Simulation summary

r2SCAN on r2SCAN+rVV10 geometries run on clean (1̄11)-oriented monoclinic HfO₂ surface, surface Hf atom (bonded to 6 O, and to Cl of the adsorbate; 1.4 Å below the adsorbate-free surface's top heavy atom) beside intact adsorbed SiMe3Cl, coverage 0.76 per nm² (remark: at best metastable, as a reacted form is lower) finished: ground-state QTAIM charge of Hf = 2.62 e, Q_Bader of Hf (final state, incl. core-hole charge) = 2.75 e